{"compound": "spinel CdIn2Se4", "space_group": "Fd-3m", "method": "r2SCAN+rVV10, averaged at 300 K", "mean hole effective mass m_h* [m_0]": 1.07}
{"compound": "SrCaPb₂S₄", "space_group": "P4mm, no. 99", "method": "r2SCAN, averaged at 300 K", "mean hole effective mass m_h* [m_0]": 0.32}